Simulation summary

At the PBEsol ΔSCF on r2SCAN+rVV10 geometries level, a surface Al atom (bonded to 3 O, and to Cl of the adsorbate; 0.5 Å above the adsorbate-free surface's top heavy atom) beside reacted WOCl4 (split into Cl2OW (on Al and O) and 2 × Cl (on Al)) on clean α-Al2O3(0001) (coverage 0.73 per nm²) (remark: its lab check passed, but had no case like this; its calibration, in a metal, may not carry over; other products may be lower) shows a BE(Al 2p3/2) relative to E_vac of the surface prior to adsorption (single-line experimental calibration) of 77.91 eV. According to r2SCAN ΔSCF on r2SCAN+rVV10 geometries, a surface Al atom (bonded to F and 3 N; 1.7 Å below the adsorbate-free surface's top heavy atom; one of 2 alike) beside intact adsorbed TiCl4 on AlN(0001), with three F for every four top Al atoms (coverage 1.00 per nm²) (remark: its lab check passed, but had no case like this; the slab has an unscreened polarization field; the slab's own field lowers the top's lines by roughly 0.55 eV against the substrate's; its calibration, in a metal, may not carry over; a bond of the surface opens) has a BE(Al 2p3/2) relative to E_vac of the surface prior to adsorption (single-line experimental calibration) of 79.74 eV.